Computed values

| formula | symmetry | system | method | remark | result |
|---|---|---|---|---|---|
| gas-phase reaction SiF3(NHiPr) → SiF3 + NHiPr | - | - | a collision-limit estimate on CCSD(T)//PBE0-D3(BJ) | not checked against measurements | upper-bound log10 k(p→∞) at 200 °C, with k in s⁻¹ -33.1; upper-bound log10 k(p→∞) at 300 °C, with k in s⁻¹ -23.9; upper-bound log10 k(p→∞) at 400 °C, with k in s⁻¹ -17.4 |
| a-InGaZnO (In:Ga:Zn = 1:1:2) | - | Zn atom (bonded to 4 O at 1.93 to 2.11 Å), defect-free quenched configuration #1 | DFT (r2SCAN) | such values missed their lab check; a learned potential made the glass | ⁶⁷Zn quadrupole coupling C_Q (eQV_zz/h) 31.5 MHz; asymmetry ηQ of the quadrupole coupling tensor 0.89 |
| LiMgPdSn | F-43m, #216 | - | PBEsol + Boltzmann transport with electron-phonon scattering | the same calculation in r2SCAN missed its lab check | intrinsic (phonon-limited) resistivity ρ at 295 K 7.96 micro-ohm cm; electron mean free path λ at 295 K, from the ρλ product and the phonon-limited resistivity 14.9 nm |
| 4H-SiC | P63mc | Pb on Si's site, 4H polytype, hexagonal (h) Si site, neutral, 1e20 defects/cm³ | HSE06 (partly with r²SCAN force constants) + T-matrix and Boltzmann transport | the same calculation in r2SCAN missed its lab check; from a small supercell, whose images affect the defect strongly | ⟨τph-def⁻¹⟩ at 2 THz (mass difference only) 5.0 ns⁻¹; ⟨τph-def⁻¹⟩ at 3 THz (mass difference only) 72 ns⁻¹; ⟨τph-def⁻¹⟩ at 4 THz (mass difference only) 870 ns⁻¹; ⟨τph-def⁻¹⟩ at 6 THz (mass difference only) 130 ns⁻¹; ⟨τph-def⁻¹⟩ at 8 THz (mass difference only) 62 ns⁻¹; ⟨τph-def⁻¹⟩ at 12 THz (mass difference only) 70 ns⁻¹ |